SiSn (space group P-6m2), under an applied pressure of 1 GPa by r2SCAN+D3(BJ) → calculated band gap 0.42 eV
HfZr2Ru3 (space group P4/mmm), -4.5% uniaxial strain along [001] by DFT (PBEsol) → volume 16.4 Å³ per atom